DFT results

InGaZnO4 (amorphous, low density, 5.53 g/cm³), Zn atom (bonded to 4 O; 3.44 Å from the defect) at an O vacancy (charge +2; the missing O was bonded to 1 In, 1 Ga and 1 Zn; nearest metals Zn at 2.4 Å, In at 2.5 Å, Ga at 2.7 Å, Zn at 3.0 Å and In at 3.2 Å) | r²SCAN (remark: such values missed their lab check; a learned potential made the glass) | ⁶⁷Zn NQCC (C_Q): 8.4 MHz | asymmetry parameter η of the electric field gradient tensor: 0.85